Computed values

| Formula | Space group | Theory | Result |
|---|---|---|---|
| monoclinic InNbO4 | - | DFT-r2SCAN | average bond length from Nb to its 6 closest atoms 2.007 Å |
| CdNb2O6 | C2/m | DFT-r2SCAN | average bond length from Nb to its 6 closest atoms 2.025 Å |
| TiNbSe4 | C2/m | DFT-PBEsol | average bond length from Nb to its 6 closest atoms 2.558 Å |
| NbSn2ReSe8 | Cm | rev-vdW-DF2 | average bond length from Nb to its 6 closest atoms 2.608 Å; average bond length from Sn to its 6 closest atoms 2.853 Å |